non-crystalline In–Ga–Zn oxide with [In]:[Ga]:[Zn] = 1:3:6, Zn atom (neighbours O at 1.89, 1.90 and 1.98 Å; nearest metal Ga at 2.71 Å; 2.4 Å from the defect) at an O vacancy (charge +2; the missing O was bonded to 1 Ga and 3 Zn; nearest metals Zn at 1.9 Å, Zn at 2.4 Å, Ga at 2.8 Å, Zn at 3.0 Å and Zn at 3.1 Å)
functional: HSE06 on r2SCAN geometries
remark: such values missed their lab check; a learned potential made the glass
C_Q (e²qQ/h) of ⁶⁷Zn: 48.2 MHz
ηQ: 0.49

the reaction Al(CH3)F2* → Al(CH3)F* + F* on Mo(110)
functional: optB88-vdW//rev-vdW-DF2
remark: this method puts whole depositions too far uphill
reaction energy at infinite separation of the adsorbed species: 0.52 eV

aqueous-phase [Au(C3H4N2)(H2O)3]3+, square planar, singlet, ligand bound by 1 ring N, protonated at ring N; ligand, in any protonation state: imidazole
functional: B3LYP-D4/C-PCM with no outer waters
oxygen–hydrogen bond length for the most positive hydrogen: 0.982 angstrom
zero-point energy correction: 401.4 kJ mol⁻¹
ligancy of Au: 4

amorphous carbon-doped silicon oxide (SiCOH) with a methyl/Si molar ratio of unity (represented by Si22C22O33H66), reaction Si-O + NH3 → Si-NH2 + H-O of one molecule with one Si-O bond, representative scissile bond of 1.63 Å, attacked Si center bearing 3 O and 1 C, departing O 2-fold coordinated by Si with a bond angle of 133°
functional: transition-state theory on r2SCAN+rVV10
remark: not checked against measurements; the glass is a bond-switching model; no tunnelling or back reaction
log10 of the pre-exponential factor in s⁻¹ at 25 °C, including the zero-point contribution: 11.6
log10(k/s⁻¹) at 400 °C, with the molecule already next to the bond: -1.1
reaction rate per bond at 400 °C in equilibrium with a gas reservoir at 1 bar (log10 of the value in s⁻¹): -7.0
log10 of the pre-exponential factor in s⁻¹ at 400 °C, including the zero-point contribution: 11.3
log10(k/s⁻¹) at 900 °C, with the molecule already next to the bond: 4.0
reaction rate per bond at 900 °C in equilibrium with a gas reservoir at 1 bar (log10 of the value in s⁻¹): -1.8

Si-Si bond cleavage in Si(OH)3-SiH3 (a cluster model of silicon) by F⁻ in aqueous solution, associative attack at 1 molar etchant, with 2 more water molecules included explicitly
functional: ωB97M-V/SMD//B3LYP-D4
remark: this method missed its lab check
E_elec(RC) rel. to isolated reactants: -65.9 kJ mol⁻¹
electronic energy of transition state 1 (silicon–fluorine bond formation) referenced to the infinitely separated reactants: -39.9 kJ mol⁻¹
electronic energy of INT1 (adduct) relative to the isolated reactants: -58.4 kJ mol⁻¹
relative electronic energy of TS2 (Si–Si scission, separated reactants = 0): -27.5 kJ mol⁻¹
relative electronic energy of the second intermediate (bond cleaved, new group at the center, separated reactants set to zero): -51.3 kJ mol⁻¹
electronic energy of TS3 (H transfer) relative to the separated reactants: -39.8 kJ mol⁻¹

NF3 adsorption complex on OH-covered amorphous InGaZnO4, with 6.9 OH groups/nm², coverage 0.86 per nm², reacted: split into NOF (with O from the surface, unbound), F (on Ga and Zn) and F (on Ga), 2 F-N bonds opened
functional: r2SCAN+rVV10
remark: not checked against measurements; one small patch, and a learned potential made the glass; the surface is metastable, as it has a lower form; other products may be lower
reactive adsorption energy from the gas (negative if exothermic): -4.60 eV

(2×1)-reconstructed Si(100) surface with each dimer atom capped by one H, surface Si atom (bonded to H and 2 Si, and to Cl of the adsorbate; level with the adsorbate-free surface's top heavy atom) beside reacted GeCl4 (split into Cl3Ge (on Si) and Cl (on Si)), areal coverage of 0.85 per square nanometer
functional: r2SCAN+rVV10
remark: other products may be lower
Si-H bond distance: 1.49 angstrom
length of the shortest silicon–silicon bond: 2.33 angstrom
largest bond length d(Si–Si): 2.36 angstrom
interatomic distance of the Si-Cl bond (substrate to adsorbate): 2.08 angstrom

O atom loss from gaseous SbO(OH) to form Sb(OH)
functional: B2GP-PLYP-D3(BJ)//ωB97X-D3(BJ)
remark: not checked against measurements
energy required to break the bond at T = 0 K: 4.85 eV

polar o-Hf0.5Zr0.5O2 with 3.12% of the cations replaced by Ca and 1.56% of the O sites left vacant as compensation, (001)-oriented film at +3% epitaxial strain, biaxial, one Zr16Hf15CaO63 special quasirandom structure, uniform switching in which polar layers become spacers and vice versa
functional: r2SCAN+rVV10
remark: not checked against measurements
energy difference between the reversed and initial states at fixed dopant positions: 4.9 meV per formula unit
c-axis spontaneous polarization, half the polarization change on switching: 37.4 μC/cm2

gaseous Ni(CH3O)Cp
functional: ωB97X-D3(BJ)
dipole moment μ: 1.29 D

alpha-quartz SiO2, hydrogen–germanium complex (H_{i}–Ge_{Si}), charge -1, atom: O with 1 H at 0.98 Å and 1 Si at 1.59 Å, 1.0 Å from the defect
functional: DFT-r2SCAN
net Bader charge on O in the ground state: -1.51 e
change in O Bader charge relative to the perfect crystal: 0.12 e

aqueous [Zn(P2O7)(H2O)4]²⁻, octahedral, singlet, ligand bound by 2 phosphoryl O; ligand, in any protonation state: pyrophosphate
functional: ωB97M-V/SMD//B3LYP-D4 with no outer waters
energy of the highest occupied molecular orbital: -9.387 eV
LUMO level (possibly a diffuse orbital): 0.540 eV
continuum-model energy of solvation: -1108.4 kJ mol⁻¹
dipole moment about the center of mass: 33.16 D

bare Ru(0001), 1,2-ethanedithiol adsorbed, 1.01 nm² cell
functional: r2SCAN+rVV10
difference in cell dipole moment, after minus before adsorption (positive if its positive end points outward): 0.94 e Å
adsorbate-induced work function shift: -1.70 eV
ZPE correction to E_ads: 0.04 eV
harmonic entropy change of adsorption, ΔS_ads(250 °C, 1 bar): -211 J/(mol K)

a-Al2O3 with an OH site density of 7.2 sites/nm², reaction [C6H4N3]* + Mo(CO)6 → [C6H4N3]Mo(CO)5* + CO at a full inhibitor layer of benzotriazole (bound by benzotriazole + OH* → C6H4N3* + H2O; 3.6 per nm²), less one molecule per cell,, simulation cell cross-section 1.11 nm²
functional: r2SCAN+rVV10
remark: an unconfirmed saddle; one patch of a glass that a learned potential made; the slab has a lower form
QTAIM charge of the reacting N atom at the transition state: -0.67 e
QTAIM charge of the reacting Mo atom at the transition state: 1.46 e
QTAIM charge of the reacting C atom at the transition state: 1.12 e

polar o-HfO2 with 6.25% of the cations replaced by Er and 1.56% of the O sites left vacant as compensation, (001) growth plane, -2% biaxial strain, disorder represented by a single quasi-random Hf30Er2O63 supercell
functional: DFT-PBEsol
remark: not checked against measurements
unit-cell edge length a: 5.135 angstrom
unit-cell edge b: 4.931 angstrom
c-axis lattice constant: 5.140 angstrom

hydrolysis of the Si–Ge bond in the SiGe cluster model Si(GeH3)2(OH)-GeH3 by H2O in aqueous solution, 3 additional explicit water molecules, pure water, associative mechanism
functional: ωB97M-V/C-PCM//B3LYP-D4
remark: this method missed its lab check
G_rel of the reactant complex (RC) at 25 °C, with the infinitely separated reactants set to zero: 18.9 kJ mol⁻¹
Gibbs free energy at 25 °C of adduct intermediate Int1 referenced to the infinitely separated reactants: 87.3 kJ mol⁻¹
ΔG of TS2 vs. separated reactants (H transfer, 25 °C): 95.8 kJ mol⁻¹
relative free energy at 25 °C of the adduct formed as the second intermediate, with the sum of the isolated reactants set to zero: 91.2 kJ mol⁻¹
Gibbs free energy of TS3 (Si-Ge bond cleavage and H transfer) relative to the separated reactants at 25 °C: 96.0 kJ mol⁻¹
Gibbs free energy of intermediate 3 (bond cleaved, new group on the central atom) relative to the separated reactants at 25 °C: 78.7 kJ mol⁻¹

near-interfacial H_i defect in an a-HfO2/a-InGaZnO4 stack, 5.8 Å into the amorphous InGaZnO4 from interface 1, bonded to 1 O at charge +1, bonded to 1 Ga + 1 In + 1 Zn at charge -1
functional: DFT-r2SCAN
remark: one site in one model; shallow levels aren't counted
thermodynamically stable charge state for all Fermi levels in the gap of amorphous InGaZnO4: 1 e

the gas-phase reaction HfCp2Me2 → HfCpMe2 + Cp
functional: a collision-limit estimate on r2SCAN-D4//PBE0-D3(BJ)
remark: not checked against measurements
upper limit of log10 k∞ (k∞ in s⁻¹) at 200 °C: -23.4
upper limit of log10 k∞ (k∞ in s⁻¹) at 300 °C: -15.6
upper limit of log10 k∞ (k∞ in s⁻¹) at 400 °C: -10.1

the gas-phase dissociative electron attachment e⁻ + Ti(NEtMe) → Ti⁻ + NEtMe
functional: r2SCAN-D4//ωB97X-D3(BJ)
remark: not checked against measurements; a ground state's spin is unsure
reaction threshold energy from thermochemistry at 0 K: 2.63 eV

iPrOH adsorbed on a free monolayer of MoS2, with one top S in 16 missing, coverage 0.72 per nm², intact
functional: r2SCAN+rVV10
closest-contact distance between adsorbate H and surface Mo atoms not bonded to each other: 3.24 angstrom

hydrogenated amorphous silicon carbide (a-SiC:H, 42 at.% H, Si40C44H60 cell), one NO molecule, transition state at the bottleneck of one cell, ring of 9 Si and 9 C atoms, centered 1.74 Å from the nearest atom of the unperturbed glass, shortest contact O–H 1.89 Å
functional: r2SCAN+rVV10
remark: the glass is a bond-switching model; the search can miss sites where the gas takes an electron or reacts; for the intact gas, which may also react with the glass; the gas is partly an ion, which semilocal DFT favours; the barrier is only a lower bound for its path; a lower path may be missing
net charge of the molecule from Bader analysis: -0.37 e
fraction of the free-molecule spin retained on the molecule: 0.94
guest molecule bond length: 1.202 angstrom
max. atomic displ. (host atoms): 0.48 angstrom
glass-network distortion energy ΔE_dist: 0.46 eV

reaction Cu(acac)2* → Cu(acac)* + acac* on Al-terminated θ-CuAl2(001), acac: acetylacetonate
functional: harmonic transition-state theory on rev-vdW-DF2
remark: this method missed its lab check on barriers; the surface itself rearranges; the saddle has no imaginary mode on a rigid slab; it probably has a faster way to split
log10 of the reverse rate coefficient in s⁻¹ per surface site at 300 °C, for unit coverages of the reacting species: -1.8

Al,F-codoped polar orthorhombic ZrO2 (Pca2₁) with Al on 12.5% of cation sites and F on 6.25% of anion sites, zero stress, single Zr28Al4O60F4 SQS, homogeneous polarization switching via the tetragonal phase
functional: r2SCAN+rVV10
remark: the polar phase is strongly distorted; a more distorted form of the stress-free polar phase is lower
mean anion displacement relative to the cations: 0.311 angstrom
Z* of an anion averaged over its travel: -1.83 e

Sn on In's site with added H near the interface of amorphous HfO2 on amorphous In2O3, 3.0 Å into the amorphous In2O3 from interface 1
functional: DFT-r2SCAN
remark: one site in one model; includes a wider rearrangement of the stack; not checked against measurements
binding energy (positive if bound) relative to interstitial H 4.9 Å into the amorphous In2O3, Fermi level at the VBM of amorphous In2O3: -0.29 eV

CCl2I⁻ formation by electron attachment to gas-phase CFCl2I with loss of a neutral fluorine atom
functional: B2GP-PLYP-D3(BJ)//ωB97X-D3(BJ)
remark: not checked against measurements
reaction threshold energy from thermochemistry at 0 K: 2.19 eV

N + Pd system (two neutral atoms in free space), lowest electronic state found, head-on collision, vs. center-of-mass energy
functional: scalar-relativistic MP2
remark: not checked against measurements
distance of closest approach at 1 eV: 1.408 angstrom
distance of closest approach at 3 eV: 1.336 angstrom
distance of closest approach at 10 eV: 1.205 angstrom
distance of closest approach at 30 eV: 1.032 angstrom
distance of closest approach at 100 eV: 0.818 angstrom
distance of closest approach at 300 eV: 0.632 angstrom

gas-phase dissociative ionization e⁻ + Hacac → CH3C(CH)OH⁺ (rearranged) + CH3CO + 2 e⁻, parent molecule: acetylacetone (enol)
functional: r2SCAN-D4//ωB97X-D3(BJ)
reaction threshold energy from thermochemistry at 0 K: 11.79 eV

β-Si3N4, interstitial iron, charge 0, spin 1, about S6 symmetry, nucleus: N with 3 Si at 1.73 Å, 4.44 Å from the atom with the most spin, mean of 6 alike
functional: r2SCAN on HSE06 geometries
remark: in a test radical the isotropic part was over 25% off the all-electron value
isotropic part of the nitrogen-14 hyperfine tensor: -0.48 MHz
nitrogen-14 anisotropic hyperfine parameter (A∥ − a)/2: 0.06 MHz

the aqueous equilibrium [MnCl(H2O)5]⁺ + Cl⁻ ⇌ [MnCl2(H2O)4] + H2O
functional: ωB97M-V/SMD//B3LYP-D4 with 12 explicit outer waters
remark: this method missed its lab check; the method's mean absolute error on like measurements is 1.8 log units
log10 K_assoc at T = 25 °C: 1.3
standard molar Gibbs energy of reaction at 25 °C: -7.6 kJ mol⁻¹

gaseous Mo(NH3), name: amminemolybdenum
functional: ωB97X-D3(BJ)
remark: a ground state's spin is unsure
r(Mo-N): 2.530 angstrom

gas-phase reaction e + Co(OH)2 → OH⁺ + Co(OH) + 2e
functional: B2GP-PLYP-D3(BJ)//ωB97X-D3(BJ)
remark: not checked against measurements
reaction threshold energy from thermochemistry at 0 K: 17.43 eV

gaseous AlBr, name: aluminium monobromide
functional: r2SCAN-D4//ωB97X-D3(BJ)
remark: not checked against measurements
vertical electron affinity EA_v: 0.34 eV
EA_ad: 0.44 eV
vertical photodetachment energy of the anion: 0.54 eV